Q: What does r²SCAN-D4//ωB97X-D3(BJ) give for gas-phase negative ion formation via e⁻ + OsOF3 → OsOF2⁻ + F (remark: not checked against measurements)?
A: The Eth (thermochemical, 0 K) is 1.78 eV.

Task: estimate the B2GP-PLYP-D3(BJ)//ωB97X-D3(BJ) result for e + GeCl(NH2) → NH2 + GeCl+ + 2e (dissociative ionization, gas phase) (remark: not checked against measurements).
Answer: Eth (thermochemical, 0 K) 11.10 eV

Task: estimate the CCSD(T)//ωB97X-D3(BJ) result for the gas-phase dissociative ionization e⁻ + AsCl2(SMe) → AsCl(SMe) + Cl⁺ + 2 e⁻ (remark: not checked against measurements).
Answer: Eth (thermochemical, 0 K) 16.07 eV

Task: estimate the CCSD(T)//ωB97X-D3(BJ) result for the gas-phase dissociative ionization e⁻ + Mg(vinyl)2 → Mg(vinyl)⁺ + C2H3 + 2 e⁻ (remark: not checked against measurements).
Answer: Eth (thermochemical, 0 K) 9.80 eV

Q: What does ωB97M-V//ωB97X-D3(BJ) give for the formation of the CO⁺/Ru(N2)⁻ ion pair in electron collisions with free Ru(CO)(N2) molecules (remark: not checked against measurements; unsure, as CCSD(T) disagrees; spin-contaminated)?
A: The Eth (thermochemical, 0 K) is 15.61 eV.

Task: estimate the r²SCAN-D4//ωB97X-D3(BJ) result for the gas-phase ion-pair formation e⁻ + SnCl2(NCMe) → SnCl2⁻ + MeCN⁺ + e⁻ (NCMe: acetonitrile) (remark: not checked against measurements).
Answer: Eth (thermochemical, 0 K) 10.65 eV

Q: What does ωB97M-V//ωB97X-D3(BJ) give for the gas-phase dissociative electron attachment e⁻ + ZnMe(NEtMe) → Zn(NEtMe)⁻ + CH3 (remark: not checked against measurements)?
A: The Eth (thermochemical, 0 K) is 1.91 eV.

Task: estimate the ωB97M-V//ωB97X-D3(BJ) result for the gas-phase dissociative electron attachment e⁻ + Ir(Me-amd)(CO)2 → Ir(Me-amd)(CO)⁻ (rearranged) + CO (Me-amd: N,N'-dimethylacetamidinato) (remark: not checked against measurements).
Answer: Eth (thermochemical, 0 K) 1.38 eV

Task: estimate the PBE0-D3(BJ)//ωB97X-D3(BJ) result for the gas-phase dissociative ionization e⁻ + IrO2F2 → IrOF2 + O⁺ + 2 e⁻ (remark: not checked against measurements).
Answer: Eth (thermochemical, 0 K) 16.96 eV

Task: estimate the ωB97M-V//ωB97X-D3(BJ) result for the gas-phase dissociative electron attachment e⁻ + TMDSO → CH3SiH(O)CH3 + SiHMe2⁻ (parent molecule: 1,1,3,3-tetramethyldisiloxane) (remark: not checked against measurements).
Answer: Eth (thermochemical, 0 K) 4.78 eV

Q: What does r²SCAN-D4//ωB97X-D3(BJ) give for the gas-phase dissociative electron attachment e⁻ + SnF4(SMe2) → SnF3(SMe2)⁻ (as loosely held pieces) + F (remark: not checked against measurements)?
A: The Eth (thermochemical, 0 K) is 1.15 eV.

Task: estimate the CCSD(T)//ωB97X-D3(BJ) result for dissociative electron ionisation of an isolated CFCl2 molecule giving neutral CFCl, Cl⁺ and 2 outgoing electrons (remark: not checked against measurements).
Answer: Eth (thermochemical, 0 K) 15.33 eV

Q: What does ωB97M-V//ωB97X-D3(BJ) give for the gas-phase ion-pair formation e⁻ + MoO2(NEt2) → MoO(NEt2)⁺ (rearranged) + O⁻ + e⁻ (remark: not checked against measurements)?
A: The Eth (thermochemical, 0 K) is 11.66 eV.

Q: What does PBE0-D3(BJ)//ωB97X-D3(BJ) give for the gas-phase dissociative ionization e⁻ + IrMe2 → IrMe + CH3⁺ + 2 e⁻ (remark: not checked against measurements)?
A: The Eth (thermochemical, 0 K) is 12.68 eV.

Q: What does CCSD(T)//ωB97X-D3(BJ) give for the gas-phase ion-pair formation e⁻ + MgH(iPr) → Mg(iPr)⁺ + H⁻ + e⁻ (remark: not checked against measurements)?
A: The Eth (thermochemical, 0 K) is 8.45 eV.

Q: What does PBE0-D3(BJ)//ωB97X-D3(BJ) give for the gas-phase dissociative electron attachment e⁻ + Mo(NtBu)2Cl → Mo(NtBu)Cl + NtBu⁻ (remark: not checked against measurements)?
A: The Eth (thermochemical, 0 K) is 4.08 eV.

Task: estimate the r²SCAN-D4//ωB97X-D3(BJ) result for the gas-phase dissociative electron attachment e⁻ + Al(SH)3 → Al(SH)2 + SH⁻ (remark: not checked against measurements).
Answer: Eth (thermochemical, 0 K) 1.61 eV

Task: estimate the B2GP-PLYP-D3(BJ)//ωB97X-D3(BJ) result for gas-phase negative ion formation via e⁻ + CaBr2 → CaBr⁻ + Br (remark: not checked against measurements).
Answer: Eth (thermochemical, 0 K) 3.02 eV

Q: What does r²SCAN-D4//ωB97X-D3(BJ) give for the gas-phase dissociative ionization e⁻ + ZrF4(PMe3) → ZrF3(PMe3) + F⁺ + 2 e⁻ (remark: not checked against measurements)?
A: The Eth (thermochemical, 0 K) is 24.16 eV.

Task: estimate the r²SCAN-D4//ωB97X-D3(BJ) result for the electron-induced dipolar dissociation of gaseous MoCl6 into Cl⁻ and MoCl5⁺ (remark: not checked against measurements).
Answer: Eth (thermochemical, 0 K) 7.02 eV

Task: estimate the PBE0-D3(BJ)//ωB97X-D3(BJ) result for e + MoOF → O + MoF+ + 2e (dissociative ionization, gas phase) (remark: not checked against measurements).
Answer: Eth (thermochemical, 0 K) 14.27 eV

Task: estimate the r²SCAN-D4//ωB97X-D3(BJ) result for gas-phase negative ion formation via e⁻ + SiCl3(NiPr2) → SiCl2(NiPr2)⁻ + Cl (remark: not checked against measurements).
Answer: Eth (thermochemical, 0 K) 2.51 eV

Q: What does B2GP-PLYP-D3(BJ)//ωB97X-D3(BJ) give for the electron-induced dipolar dissociation of gaseous TaHF3 into F⁻ and TaHF2⁺ (remark: not checked against measurements)?
A: The Eth (thermochemical, 0 K) is 10.77 eV.

Task: estimate the r²SCAN-D4//ωB97X-D3(BJ) result for the gas-phase dissociative electron attachment e⁻ + NEtMe → NEt⁻ + CH3 (parent molecule: ethylmethylaminyl radical) (remark: not checked against measurements).
Answer: Eth (thermochemical, 0 K) 2.64 eV

Task: estimate the ωB97M-V//ωB97X-D3(BJ) result for the gas-phase ion-pair formation e⁻ + Nb(NtBu)Cl3 → Nb(NtBu)Cl2⁺ + Cl⁻ + e⁻ (remark: not checked against measurements).
Answer: Eth (thermochemical, 0 K) 8.59 eV

Q: What does B2GP-PLYP-D3(BJ)//ωB97X-D3(BJ) give for the gas-phase dissociative ionization e⁻ + SiMe(OEt)3 → SiMe(OEt)2⁺ + OEt + 2 e⁻ (remark: not checked against measurements; a structure keeps a stray imaginary mode)?
A: The Eth (thermochemical, 0 K) is 10.90 eV.

Task: estimate the CCSD(T)//ωB97X-D3(BJ) result for the gas-phase dissociative electron attachment e⁻ + VMe2 → VMe + CH3⁻ (remark: not checked against measurements).
Answer: Eth (thermochemical, 0 K) 2.49 eV

Q: What does PBE0-D3(BJ)//ωB97X-D3(BJ) give for the gas-phase dissociative ionization e⁻ + Mo(O)MeCl → MoMeCl + O⁺ + 2 e⁻ (remark: not checked against measurements)?
A: The Eth (thermochemical, 0 K) is 20.26 eV.

Task: estimate the CCSD(T)//ωB97X-D3(BJ) result for the gas-phase dissociative electron attachment e⁻ + PH(iPr) → PH⁻ + iPr (remark: not checked against measurements).
Answer: Eth (thermochemical, 0 K) 1.67 eV

Q: What does ωB97M-V//ωB97X-D3(BJ) give for the gas-phase dissociative ionization e⁻ + PdH(acac) → PdH⁺ + acac + 2 e⁻ (acac: acetylacetonato) (remark: not checked against measurements)?
A: The Eth (thermochemical, 0 K) is 10.95 eV.

Task: estimate the B2GP-PLYP-D3(BJ)//ωB97X-D3(BJ) result for the gas-phase dissociative ionization e⁻ + Ti(NEt2)2 → Ti(NEt2) + NEt2⁺ (rearranged) + 2 e⁻ (remark: not checked against measurements; a ground state's spin is unsure; an electronic state is unsure).
Answer: Eth (thermochemical, 0 K) 8.71 eV

Q: What does PBE0-D3(BJ)//ωB97X-D3(BJ) give for the gas-phase dissociative ionization e⁻ + SnCl3(OtBu) → SnCl2(OtBu)⁺ + Cl + 2 e⁻ (remark: not checked against measurements)?
A: The Eth (thermochemical, 0 K) is 11.52 eV.